Calculated properties

C28H34CuN4O6 (P-1) by r²SCAN+rVV10 → depth of the opposite-spin VBM below the overall VBM 0.29 eV, opposite-spin conduction band edge above the CBM 1.36 eV
F8K3Na3Ni (R-3m) by r²SCAN+U → depth of the opposite-spin VBM below the overall VBM 0.08 eV, opposite-spin conduction band edge above the CBM 0.01 eV
Cl6Cr2Rb (P-31m) by r²SCAN+U+rVV10 → depth of the opposite-spin VBM below the overall VBM 2.82 eV, opposite-spin conduction band edge above the CBM 2.15 eV
Ca2MoO6Y (P21/c) by r²SCAN+U → depth of the opposite-spin VBM below the overall VBM 1.85 eV, opposite-spin conduction band edge above the CBM 0.55 eV